Simulation summary

Q: What does r2SCAN+SOC give for the Al_{In} defect in Ag3BaIn4 (P4/mmm) (x_Al = 25%)?
A: The density of states within about 0.4 eV of the Fermi level is 0.420 states/eV per atom.

Task: estimate the hybrid DFT (HSE06) result for Mg substituting for Bi (5-fold site) in SrPd2Bi2 (P-1) (1 in 12).
Answer: density of states within about 0.4 eV of the Fermi level 0.386 states/eV per atom

Q: What does r2SCAN+SOC give for In8N3Sb5 (Cm)?
A: The density of states within about 0.4 eV of the Fermi level is 0.190 states/eV per atom.

Task: estimate the DFT (r2SCAN) result for the Zn_{Co} defect in AlCoIrMg (F-43m) (site fraction 1/8).
Answer: density of states within about 0.4 eV of the Fermi level 0.300 states/eV per atom, spin polarisation near the Fermi level -10.55 %, net spin moment of the cell 1.485 μB and largest spin moment on one atom 1.452 μB

Q: What does DFT (PBEsol) give for C8CoRu3Sc4 (I-42m)?
A: The density of states within about 0.4 eV of the Fermi level is 0.434 states/eV per atom, the highest zone-centre vibration of the computed cell is 1216 cm⁻¹ and the energy of mixing from ScRuC2 and ScCoC2 in the P4/nmm structure is 1.093 meV/atom.

Q: What does DFT (PBEsol) give for the neutral V_{Pt} defect in Cu6Pt (R-3) (supercell of 28 atoms)?
A: The density of states within about 0.4 eV of the Fermi level is 0.342 states/eV per atom.

Task: estimate the DFT (r2SCAN) result for a neutral Co-on-Si antisite in YCo2Si2 (I4/mmm) (25-atom cell).
Answer: density of states within about 0.4 eV of the Fermi level 0.574 states/eV per atom

Q: What does hybrid DFT (HSE06) give for the neutral In_{As} defect (site 1 of 2) in As3In4N (Amm2) (supercell of 32 atoms)?
A: The density of states within about 0.4 eV of the Fermi level is 0.140 states/eV per atom.

Q: What does DFT (PBEsol) give for O substituting for N (next to 1 Y and 5 Zr) in YZr2N3 (I4/mmm) (1 in 15)?
A: The density of states within about 0.4 eV of the Fermi level is 0.266 states/eV per atom.

Task: estimate the vdW-DF-C09 result for AgAu9Mg2 (P4/mmm).
Answer: density of states within about 0.4 eV of the Fermi level 0.282 states/eV per atom

Q: What does DFT (PBEsol) give for As substituting for Al (next to 6 Al and 8 Ru) in Ru2Al3 (I4/mmm) (3.7% As)?
A: The density of states within about 0.4 eV of the Fermi level is 0.299 states/eV per atom.

Task: estimate the DFT (PBEsol) result for Fe2Ge (P-62m).
Answer: density of states within about 0.4 eV of the Fermi level 0.759 states/eV per atom, spin polarisation near the Fermi level -57.14 % and largest spin moment on one atom 2.282 μB

Task: estimate the DFT (r2SCAN) result for Zr3MoAl2N2 (P3m1).
Answer: density of states within about 0.4 eV of the Fermi level 0.416 states/eV per atom

Q: What does DFT (PBEsol) give for the Pd_{Cu} defect in AuCoCuSn3 (P-3m1) (site fraction 1/6)?
A: The density of states within about 0.4 eV of the Fermi level is 0.519 states/eV per atom.

Q: What does v2-sregTM give for CrN4Ti3 (Pmmm)?
A: The density of states within about 0.4 eV of the Fermi level is 0.423 states/eV per atom, the spin polarisation near the Fermi level is 2.78 % and the largest spin moment on one atom is 2.332 μB.

Task: estimate the DFT (PBEsol) result for MgTi2Pd4Zn (R-3m).
Answer: density of states within about 0.4 eV of the Fermi level 0.829 states/eV per atom

Q: What does DFT (r2SCAN) give for a neutral Se vacancy (site 3 of 3) in Nb2W2S5Se3 (Cm) (24-atom cell)?
A: The density of states within about 0.4 eV of the Fermi level is 0.429 states/eV per atom.

Q: What does optB86b-vdW give for the As_{Nb} defect in CNb2 (P-3m1) (site fraction 1/18)?
A: The density of states within about 0.4 eV of the Fermi level is 0.433 states/eV per atom.

Q: What does DFT (PBEsol) give for the neutral V_{N} defect (site 2 of 6) in AlN6NbW4 (P3m1) (supercell of 48 atoms)?
A: The density of states within about 0.4 eV of the Fermi level is 0.556 states/eV per atom.

Task: estimate the r2SCAN+D3(BJ) result for the neutral B_{i} defect in C7Ta6W (P-1) (supercell of 42 atoms).
Answer: density of states within about 0.4 eV of the Fermi level 0.308 states/eV per atom

Q: What does DFT (PBEsol) give for the Sb_{Ni} defect in In3Ni2 (P-3m1) (site fraction 1/12)?
A: The density of states within about 0.4 eV of the Fermi level is 0.312 states/eV per atom.

Task: estimate the hybrid DFT (HSE06) result for the Sb_{Sc} defect in N2ScZr (P4/mmm) (site fraction 1/8).
Answer: density of states within about 0.4 eV of the Fermi level 0.182 states/eV per atom

Q: What does hybrid DFT (HSE06) give for Ca3Ge3Pt2 (P21/m)?
A: The density of states within about 0.4 eV of the Fermi level is 0.398 states/eV per atom.

Task: estimate the DFT (r2SCAN) result for AuGaSc (P-6m2).
Answer: density of states within about 0.4 eV of the Fermi level 0.447 states/eV per atom